Within r2SCAN molecular dynamics, one impact of a neutral 50 eV Ar atom on H/Si(100)-(2×1) (two H per dimer, one on each atom) (incident 75° off normal, on a line 1.61 Å from H 1.4 Å above the top and 0.75 Å from H 1.4 Å above the top, slab at 0 K, depth measured down from the highest host atom, negative above it) (remark: one trajectory, not a mean) is found to have a distance from the projectile to the nearest atom at 175.3 fs of 3.41 Å.